DFT results

- α-cristobalite SiO2(101) with 4.9 single silanols per nm², band of the bend of OH bonded to Si (mixed with the bend of CH bonded to two C and Hf; Si-O stretch of O bonded to Hf and Si; the higher in wavenumber of 2 such; one mode per cell) at the reacting site after the step O-H* + Hf(MeCp)2Me(OMe) → O-Hf(MeCp)2(OMe)* + CH4, 1.6 nm² cell: r²SCAN+rVV10 (remark: such values missed their lab check in r2SCAN+rVV10; the product may have lower forms) harmonic wavenumber 1055 cm-1